Q: What does r2SCAN give for a (100)-oriented PbPd2BaAs surface in P4/nmm, tetragonal?
A: The surface energy γ is 0.7 J m-2.

Task: estimate the PBEsol result for a (11-26)-oriented Zr4O surface in R-3, rhombohedral.
Answer: surface energy γ 1.8 J m-2

Task: estimate the r2SCAN+rVV10 result for a (011)-oriented ZnYCsTe3 surface in Cmcm, orthorhombic.
Answer: surface energy γ 0.4 J m-2

Task: estimate the r2SCAN result for a (210)-oriented Ir6Y17PrO36 surface in P1, triclinic (remark: may be polar).
Answer: surface energy γ 1.5 J m-2

Task: estimate the r2SCAN result for a (100)-oriented Ga2Ti6O surface in Fm-3m, cubic (remark: may be polar).
Answer: surface energy γ 1.9 J m-2

Task: estimate the r2SCAN+rVV10 result for a (100)-oriented SnMg2SiAs4 surface in I-4, tetragonal.
Answer: surface energy γ 1.0 J m-2

Task: estimate the r2SCAN result for the (10-10) surface of Mn2Ga2Si in P-3m1.
Answer: surface energy γ 1.4 J m-2

Task: estimate the r2SCAN result for a (102)-oriented SnMgCu2Te4 surface in I-4, tetragonal (remark: may be polar).
Answer: surface energy γ 0.4 J m-2

Q: What does r2SCAN give for a (10-2)-oriented HfGe11N16 surface in Pm, monoclinic (remark: may be polar)?
A: The surface energy γ is 1.6 J m-2.

Task: estimate the r2SCAN result for a (010)-oriented Ir5Y2B4 surface in Fmmm, orthorhombic.
Answer: surface energy γ 2.0 J m-2

Task: estimate the PBEsol result for a (111)-oriented Al2PdLi surface in Fm-3m, cubic.
Answer: surface energy γ 1.3 J m-2

Task: estimate the r2SCAN result for the (101) surface of In3AlP4 in I-42m.
Answer: surface energy γ 1.0 J m-2